- cubic Sr₂RuBO₆ [Fm-3m]: PBEsol (remark: not the ground state) electronic density of states near the Fermi level (within about 0.2 eV) 0.492 states/eV per atom, spin polarisation near the Fermi level -7.66 %, largest local magnetic moment (spin contribution) 0.619 Bohr magnetons